{"compound": "cubic MgAuSb", "space_group": "F-43m", "method": "r²SCAN", "theoretical density [g/cm³]": 8.40, "E_compound − E_competing phases [meV atom⁻¹]": -70, "cohesion energy [eV per atom]": 3.03, "D(EF) [per eV per atom]": 0.13}
{"compound": "orthorhombic CaSiAs2", "space_group": "Pna21", "method": "r²SCAN", "theoretical density [g/cm³]": 3.73, "E_compound − E_competing phases [meV atom⁻¹]": 69, "cohesion energy [eV per atom]": 3.82}
{"compound": "monoclinic Ag2HgSiTe2Se2", "space_group": "C2", "method": "r2SCAN+rVV10", "theoretical density [g/cm³]": 6.44, "E_compound − E_competing phases [meV atom⁻¹]": 67, "cohesion energy [eV per atom]": 2.98}
{"compound": "MgHgSn2P4", "space_group": "I-4", "method": "r2SCAN+rVV10", "theoretical density [g/cm³]": 4.88, "E_compound − E_competing phases [meV atom⁻¹]": 43, "cohesion energy [eV per atom]": 3.16}
{"compound": "rhombohedral BiAuP2S6", "space_group": "R3", "method": "r²SCAN", "theoretical density [g/cm³]": 4.54, "E_compound − E_competing phases [meV atom⁻¹]": 21, "cohesion energy [eV per atom]": 3.31}
{"compound": "tetragonal Sc3V5N", "space_group": "P4/mmm", "method": "r²SCAN", "theoretical density [g/cm³]": 4.80, "E_compound − E_competing phases [meV atom⁻¹]": 83, "cohesion energy [eV per atom]": 4.88, "D(EF) [per eV per atom]": 0.82}
{"compound": "trigonal AlSiCN", "space_group": "P3m1", "method": "r²SCAN", "theoretical density [g/cm³]": 3.25, "cohesion energy [eV per atom]": 6.09}
{"compound": "monoclinic Sc2MgC4", "space_group": "P2/m", "method": "r²SCAN", "theoretical density [g/cm³]": 3.16, "cohesion energy [eV per atom]": 5.96, "D(EF) [per eV per atom]": 0.093}
{"compound": "Cs2(NO3)(N3)", "space_group": "Pmc21", "method": "r2SCAN+rVV10", "theoretical density [g/cm³]": 3.66, "E_compound − E_competing phases [meV atom⁻¹]": 42, "cohesion energy [eV per atom]": 4.00}
{"compound": "tetragonal TaC", "space_group": "I41md", "method": "r²SCAN", "theoretical density [g/cm³]": 13.98, "cohesion energy [eV per atom]": 8.07, "D(EF) [per eV per atom]": 0.328, "measured": "TaC (NaCl type, Fm-3m): cohesive energy = 8.49 eV per atom; TaC (cubic, Fm-3m): density = 14.65 g/cm³ (single crystal, 298 K)"}
{"compound": "Cu3TaTe3S", "space_group": "R3m", "method": "r2SCAN+rVV10", "theoretical density [g/cm³]": 6.70, "E_compound − E_competing phases [meV atom⁻¹]": 18, "cohesion energy [eV per atom]": 4.31}
{"compound": "monoclinic LiZnTiVN4", "space_group": "Pc", "method": "r²SCAN", "theoretical density [g/cm³]": 4.09, "E_compound − E_competing phases [meV atom⁻¹]": 42, "cohesion energy [eV per atom]": 4.99}